First-principles data

* initially clean W(110) with 7.1 F atoms added per nm², recoil ejection of WF from the surface, WF kicked as a unit along the outward surface normal, shared ligands included, bound by 10 W-W, 1 W-F and 1 F-W bonds, W 1.55 Å below the topmost atom, 0.85 nm² supercell, T = 0 K, one 11.99 eV recoil trajectory: r2SCAN molecular dynamics force pulling the WF back (at 180.44 fs) 1.35 eV/Å, force pulling the WF back (at 249.09 fs) 0.64 eV/Å